crystal; symmetry; case; functional; remark; substitution energy E_sub [eV]
Li1 O9 Ru2 Sr3; P-3, No. 147; W on the Sr site (WSr) (site 1 of 2), site fraction 1/9; PET-MAD-S 1.6 (machine-learned potential); doubtful: the cell's symmetry or starting geometry may have kept it from a lower structure; 5.34
Al1 Ca1 Ga2 In1 Ir1; Pmma, No. 51; Zr on the Ca site (ZrCa), site fraction 1/4; HSE; doubtful: it includes the strain energy of another functional's geometry; 0.65